First-principles data

Compound & Case & Functional & Remark & Lattice constant along the armchair axis [Å] & Lattice constant along the zigzag axis [Å] & Thickness between its outer atomic planes [Å] & Polar displacement of the metals along the armchair axis [Å] \\
\hline
monolayer PbS in the SnS structure & after relaxation of an initially polar structure & DFT (r2SCAN) & not checked against measurements; it has no polar well & 4.216 & 4.217 & 2.87 & 0.004 \\